Calculated properties

Task: estimate the r2SCAN+rVV10 result for Agᵢ in tetragonal HgIn₂SnSe₂S₄ (I4₁/amd).
Answer: volume change on inserting one Ag atom 4.0 Å^3 and net spin moment change of the simulation cell after inserting one silver atom 0.00 μ_B

Task: estimate the DFT (r2SCAN) result for the (101̄1) surface of hexagonal AlNb₂N₃ (P6₃/mmc).
Answer: γ_surf 2.7 J/m2

Task: estimate the DFT (r2SCAN) result for the (21-1) surface of HfTi4N (C2/c).
Answer: work function 3.5 eV

Task: estimate the r2SCAN+rVV10 result for trigonal BeCHF₂ (P3̄m1).
Answer: theoretical density 1.97 g/cm3, energy above the lowest-energy combination of other phases 34 meV/atom and cohesive energy per atom 5.29 eV atom⁻¹

Task: estimate the HSEsol result for clausthalite (PbSe).
Answer: E_f -0.6 eV atom⁻¹
Measurements on it find a formation enthalpy of -25.1 kcal/mol, or -0.544 eV/atom (298 K, hot-zone calorimetry).

Q: What does G0W0 from r2SCAN (with r2SCAN's spin-orbit coupling added) give for rhombohedral Ge₃Ir₂Te₃ (R3̄)?
A: The theoretical E_g^dir (G0W0+SOC) is 1.29 eV and the lowest direct bandgap relative to the fundamental bandgap (one-shot GW with spin-orbit interaction) is 0.00 eV.

Q: What does DFT (r2SCAN) give for tetragonal Fe₁₂GeSi₈Te₃ (P4mm)?
A: The shear modulus G is 33 GPa and the elastic modulus is 81 GPa.

Q: What does hybrid DFT (HSE06) give for BaSnF6 (R-3)?
A: The theoretical bandgap is 7.8 eV.

Task: estimate the r2SCAN+D4 result for rhombohedral YBi₄Te₂ (R3̄m).
Answer: theoretical density 8.02 g/cm3, energy above the lowest-energy combination of other phases 46 meV/atom and N(E_F) 0.38 per eV per atom

Q: What does DFT (r2SCAN) give for TaNi2Pd (P21/m)?
A: The mean atomic volume is 13 A^3/atom.

Task: estimate the DD-r2SCANH with spin-orbit coupling result for Tl2Si4O9 (P63/m).
Answer: theoretical bandgap 5.4 eV

Task: estimate the r2SCAN+rVV10 result for monoclinic SbO(SO₄)F (P2₁/c).
Answer: E_f -1.5 eV atom⁻¹

Task: estimate the DFT (r2SCAN) result for the (011̄5) surface of rhombohedral CsSc₂ZrAsTe₃ (R3m).
Answer: γ_surf 0.4 J/m2

Task: estimate the r2SCANh result for rhombohedral TlCuZn₁₂S₁₄ (R3).
Answer: mean atomic volume 20 A^3/atom

Q: What does DFT (r2SCAN) give for a neutral Ba vacancy in BaIrAs2 (Cmcm) (Ba-rich)?
A: The defect formation enthalpy ΔH_f is 4.2 eV.

Task: estimate the DFT (r2SCAN) result for Sr5LaAlHf3Ge2O18 (P3).
Answer: theoretical density 7.09 g/cm3, energy above the lowest-energy combination of other phases 20 meV/atom and cohesive energy per atom 6.40 eV atom⁻¹

Q: What does DFT (r2SCAN) give for the (111) surface of Cu3Au-type Pd₃Sn?
A: The work function is 4.7 eV.

Q: What does r2SCANh give for yavapaiite-type SrGe(PO₄)₂ (C2/m)?
A: The total magnetic moment per atom is 0.0 μ_B/atom.

Task: estimate the r2SCAN+rVV10 result for the (110) surface of Ir2Te3Se3 (Pmn21).
Answer: γ_surf 0.8 J/m2

Task: estimate the DFT (r2SCAN) result for trigonal CuCrTi₂S₆ (P312).
Answer: theoretical bandgap 0.3 eV

Task: estimate the r2SCAN+U result for monoclinic FeGa₃O₆ (P2₁/m).
Answer: E_f -2.0 eV atom⁻¹

Task: estimate the DFT (r2SCAN) result for the (110) surface of tetragonal HfNiPd (P4/nmm) (spin-restricted).
Answer: γ_surf 1.6 J/m2

Q: What does DFT (r2SCAN) give for hexagonal YHf₂B₆ (P6/mmm)?
A: The E_f is -0.9 eV atom⁻¹.

Q: What does DFT (r2SCAN) give for the (110) surface of double perovskite Ba₂ScTaO₆ (Fm3̄m)?
A: The γ_surf is 1.5 J/m2.

Q: What does DFT (r2SCAN) give for triclinic Ca₁₅Ge₉O₃₂ (P1)?
A: The theoretical density is 3.62 g/cm3, the energy above the lowest-energy combination of other phases is 29 meV/atom and the cohesive energy per atom is 5.51 eV atom⁻¹.

Task: estimate the DFT (r2SCAN) result for hexagonal ScInS₂ (P6₃/mmc).
Answer: mean atomic volume 23 A^3/atom

Task: estimate the DFT (r2SCAN) result for monoclinic ordered ZrVGe₀.₇₅Si₀.₂₅ (Pm).
Answer: theoretical density 6.68 g/cm3, energy above the lowest-energy combination of other phases 32 meV/atom, cohesive energy per atom 5.55 eV atom⁻¹ and N(E_F) 0.49 per eV per atom

Q: What does DFT (r2SCAN) give for orthorhombic HgTi₁₁Ge₁₁WO₄₈ (Amm2)?
A: The E_f is -2.4 eV atom⁻¹.

Task: estimate the r2SCAN+rVV10 result for monoclinic ordered Ba₆Ga₁.₅Al₀.₅TeO₁₂ (Pm).
Answer: B_0 93 GPa

Task: estimate the r2SCAN+U result for AlTi3O8 (P-1).
Answer: E_f -3.1 eV atom⁻¹

Task: estimate the DFT (r2SCAN) result for Zr4Ge2Bi (Cmce).
Answer: theoretical density 8.05 g/cm3, energy above the lowest-energy combination of other phases -5 meV/atom, cohesive energy per atom 5.47 eV atom⁻¹ and N(E_F) 0.60 per eV per atom

Task: estimate the DFT (r2SCAN) result for Ba2Al8S13 (Pm).
Answer: B_0 35 GPa